Task: estimate the DFT-LDA result for Mg3Y2Sc [P4/mmm] (remark: doubtful: it includes the strain energy of another functional's geometry).
Answer: heat of formation -0.04 eV atom⁻¹

Task: estimate the MACE-MPA-0+D3(BJ) (machine-learned potential) result for Cs2MgBr3Cl [Immm].
Answer: heat of formation -2.04 eV atom⁻¹